Computed values

rev-vdW-DF2 gives the reaction Rh(hfac)(CO)2* → Rh(CO)2* + hfac* on Rh(111) precovered with 11.4 Al per nm² (1.57 nm² cell, hfac: hexafluoroacetylacetonate) (remark: the layer has a lower arrangement that the search missed; the surface itself rearranges; the search may have missed a lower arrangement of the layer) a length of the breaking Rh-C bond in the transition state of 3.15 Å, a magnitude of the imaginary frequency at the transition state in the rigid-slab approximation of 47 cm⁻¹, a net charge on the adsorbate at the saddle point (Bader partitioning) of -3.85 e and a zero-point energy contribution to the forward activation barrier of -0.03 eV.